| compound | symmetry | case | method | result |
|---|---|---|---|---|
| Sc2NiIn2Sn4 | Cmmm, No. 65 | (100)-oriented surface, 6.3 Å thin film | HISS | work function 4.18 eV |
| RbTlS5 | Cm, No. 8 | Va(Tl)^0, 28-atom cell, μi = μi(pure element) | r2SCAN meta-GGA | formation energy 1.56 eV |